## surface step CH3N(C)CHCN(CH2)CH3* + O* → CH3N(C)CHCN(CH)CH3* + OH* on the (0001) face of cobalt
harmonic transition-state theory on optB88-vdW//rev-vdW-DF2 results
remark: the same calculation in rev-vdW-DF2 missed its lab check on barriers
base-10 logarithm of the per-site forward rate constant in s⁻¹ at 200 °C and unit coverages: 2.4
base-10 logarithm of the per-site forward rate constant in s⁻¹ at 300 °C and unit coverages: 4.3
base-10 logarithm of the per-site forward rate constant in s⁻¹ at 400 °C and unit coverages: 5.6
log10 of the reverse rate constant in s⁻¹ at 300 °C, per site at unit coverages: 4.7

## 2H-molybdenum diselenide, C_Mo defect
r2SCAN+rVV10 with HSE06 band edges results
E_ZPL (electron capture, initial charge 0): 0.90 eV
Franck–Condon relaxation energy on electron trapping by the 0 charge state: 0.08 eV
free-to-bound emission linewidth at 300 K (electron capture in charge state 0): 0.15 eV